First-principles data

formula, system, functional, remark, CTL (+2/+1) referenced to the VBM of single-layer WS2 [eV], adiabatic (+2/+1) trap level below the monolayer WS2 conduction band [eV], (+2/+1) charge transition level above the VBM of amorphous HfO2 [eV], "E_C − E_t (+2/+1, a-HfO2) [eV]"
W on Hf's site near the interface of amorphous HfO2 on monolayer WS2, "2.2 Å into the amorphous HfO2 from interface 1, at a site bonded to 7 O", HSE06+D3(BJ), one site in one model; not converged with the cell's size; its depth differs with its charge; this method missed its lab check, 1.76, 0.31, 3.03, 2.52